First-principles data

- monoclinic Li$_{3}$Zn$_{2}$Be$_{8}$B$_{3}$O$_{16}$ [Pc]: PBE0 band gap by PBE0 7.85 eV